DFT results

Compound & Space group & Case & Theory & Result \\
\hline
La2CoNiCu2Si4 & P4mm & - & PBEsol+DMFT & largest lasting moment of a d shell in the paramagnet 0.118 μB; largest instantaneous moment of a d shell 1.364 μB; mass enhancement of the quasiparticles 1.124 \\
Hf3 Ni6 Ti1 & Amm2, No. 38 & - & PBEsol+DMFT & largest lasting moment of a d shell in the paramagnet 0.115 μB; largest instantaneous moment of a d shell 1.613 μB; mass enhancement of the quasiparticles 1.199 \\
Pd1 S2 Se4 V2 & C2/m, No. 12 & - & PBEsol+DMFT & largest lasting moment of a d shell in the paramagnet 0.110 μB; largest instantaneous moment of a d shell 1.782 μB; mass enhancement of the quasiparticles 1.134 \\
Cr1 F5 Mg1 & C2/c, No. 15 & - & PBEsol+DMFT & largest lasting moment of a d shell in the paramagnet 2.939 μB; largest instantaneous moment of a d shell 3.018 μB \\
Co1 Lu1 & Cmcm, No. 63 & - & PBEsol+DMFT & largest lasting moment of a d shell in the paramagnet 0.148 μB; largest instantaneous moment of a d shell 1.318 μB; mass enhancement of the quasiparticles 1.330 \\
Au1 Ni2 Sn4 & R$\bar{3}$m, No. 166 & - & PBEsol+DMFT & largest lasting moment of a d shell in the paramagnet 0.033 μB; largest instantaneous moment of a d shell 0.952 μB; mass enhancement of the quasiparticles 1.112 \\
Mn1 Si1 Sn5 V2 & C2, No. 5 & +3.6% biaxial strain in the (001) plane, other dimensions held & PBEsol+DMFT & largest lasting moment of a d shell in the paramagnet 3.244 μB; largest instantaneous moment of a d shell 3.441 μB \\
C4 Mo1 Si2 Ta1 & P3m1, No. 156 & - & PBEsol+DMFT & largest lasting moment of a d shell in the paramagnet 0.244 μB; largest instantaneous moment of a d shell 1.751 μB; mass enhancement of the quasiparticles 1.119 \\
Ni5 Pr1 & P6/mmm, No. 191 & +0.8% biaxial strain in the (0001) plane & PBEsol+DMFT & largest lasting moment of a d shell in the paramagnet 0.172 μB; largest instantaneous moment of a d shell 1.030 μB; mass enhancement of the quasiparticles 1.752 \\
LiTiRhPb & F-43m & - & PBEsol+DMFT & largest lasting moment of a d shell in the paramagnet 0.035 μB; largest instantaneous moment of a d shell 1.639 μB \\
Co3 Cu2 Ni2 & R3m, No. 160 & at 9 GPa & PBEsol+DMFT & largest lasting moment of a d shell in the paramagnet 0.880 μB; largest instantaneous moment of a d shell 1.613 μB; mass enhancement of the quasiparticles 2.148 \\
N1 V8 & P4$_{2}$/mnm, No. 136 & - & PBEsol+DMFT & largest lasting moment of a d shell in the paramagnet 0.234 μB; largest instantaneous moment of a d shell 1.897 μB; mass enhancement of the quasiparticles 1.332 \\
B4 Cr2 Ta1 & Immm, No. 71 & - & PBEsol+DMFT & largest lasting moment of a d shell in the paramagnet 0.543 μB; largest instantaneous moment of a d shell 1.984 μB; mass enhancement of the quasiparticles 1.450 \\
Nb1 Ru3 Ti1 W1 & P4mm, No. 99 & - & PBEsol+DMFT & largest lasting moment of a d shell in the paramagnet 0.160 μB; largest instantaneous moment of a d shell 1.735 μB; mass enhancement of the quasiparticles 1.132 \\
K3 Mo1 O4 & I$\bar{4}$3m, No. 217 & - & PBEsol+DMFT & largest lasting moment of a d shell in the paramagnet 0.798 μB; largest instantaneous moment of a d shell 1.626 μB \\
YMnPtP2 & I-4m2 & - & PBEsol+DMFT & largest lasting moment of a d shell in the paramagnet 0.788 μB; largest instantaneous moment of a d shell 2.038 μB; mass enhancement of the quasiparticles 1.577 \\